Simulation summary

Crystal; Space group; Case; Functional; Remark; Result
α-cristobalite SiO2(101) slab terminated by 4.9 single Si–OH groups per nm² of surface; -; "etch step (*CH2)(*O)2SiF + HF(g) + NH3(g) → (*CH2)(*O)SiF2 + *OH + NH3(g) (HF breaking the Si-O back bond, with NH3 as the proton's relay; CH2 in place of one of the site's O neighbours), 1.63 nm² cell"; HSE06-D3(BJ)//r2SCAN+rVV10; "not checked against measurements; a proton is already shared or passed in the adsorbed state"; ΔE_ads of the co-adsorbed reactant pair (negative if favorable) -1.76 eV
ClF3/Si(111):Cl, with each top-layer Si bonded to a single Cl; -; coverage 0.87 per nm², intact; r2SCAN+rVV10; at best metastable, as a reacted form is lower in r2SCAN+rVV10; "E_def,surf 0.01 eV; E_def(adsorbate) 0.00 eV; adsorbate-surface interaction energy relative to the deformed fragments -0.25 eV; non-local van der Waals contribution to the adsorption energy -0.14 eV; ΔE_ZPE on adsorption 0.01 eV; top harmonic vibrational wavenumber of the adsorbate 723 cm^-1"
glassy Ga2O3; -; Ga atom (bonded to 5 O at 1.84 to 2.11 Å), defect-free, quenched sample 7; r²SCAN; "such values missed their lab check; a learned potential made the glass"; "⁷¹Ga quadrupolar coupling constant C_Q -28.7 MHz; quadrupolar asymmetry parameter ηQ 0.53"
ordered Hf0.5Zr0.5O2; Pc; pair made of a H interstitial defect and a C dopant on an O site, on the O site with 2 Hf + 2 Zr neighbours at a mean 2.19 Å, net spin 1 μB at charge -2 and 0 μB at charge -3, in a metastable form at charge -2; r²SCAN; one charge is never the lowest (negative U); "configuration-coordinate difference ΔQ between the q = -2 and q = -3 equilibrium geometries 2.32 amu^½ Å; maximum atomic displacement between charge states -2 and -3 0.11 Å"
bare m-HfO2(-111); -; reaction WCl5 → WCl4* + Cl* (dissociative adsorption), 1.31 nm² cell; HSE06-D3(BJ)//r2SCAN+rVV10; not checked against measurements; "adsorption energy before reaction (negative if bound) -3.99 eV; energy change on going from the separated reactants to the product -4.22 eV; energy change from the separated reactants to the product, at the best site located -4.33 eV"
Cl-covered Si(110); -; neutral S atom on Si's site, 1.25 nm² cell; HSE06-D3(BJ)//r2SCAN+rVV10; "r2SCAN+rVV10 missed its lab check; includes a rearrangement of the surface; includes the strain of a crowded layer; its electronic state is in doubt; the dopant has lost some of that site's bonds"; segregation energy from the 6th to the 3rd atomic layer, negative if favorable 0.01 eV
La2Si2O7 with an amorphous structure; -; reaction Si-O + CH3OH → Si-OCH3 + H-O of one molecule with one Si-O bond, at one 1.64 Å bond picked as typical, with the attacked Si bonded to 4 O, and the leaving O to 1 Si and 2 La at angles of 86° and 165° to the bond; r2SCAN+rVV10; "this method missed its lab check on reaction energies; a learned potential made the glass; other bonds change too; the search is unsure in glasses with a metal; the molecule splits at another bond first"; "ΔrG at 25 °C and gas partial pressures of 1 bar each 1.57 eV; ΔrG at 400 °C and gas partial pressures of 1 bar each 2.33 eV; ΔrG at 900 °C and gas partial pressures of 1 bar each 3.29 eV"
Ru; P6_3/mmc; cleavage along a (0001) plane doped with Al at Ru sites, 15.79 Al per nm² or 1 per primitive cell of the plane, neutral cell, cut between atomic planes 2.13 Å apart; PBEsol on rescaled r2SCAN geometries; not checked against measurements; "change in work of separation per Al solute atom vs. the undoped crystal, without surface relaxation -0.37 eV; maximum traction under rigid separation (estimated at the r2SCAN peak-traction opening) 38.0 GPa; relative change in maximum cleavage stress with respect to the pristine crystal, estimated at the separation where the r²SCAN traction peaks -7.7 %"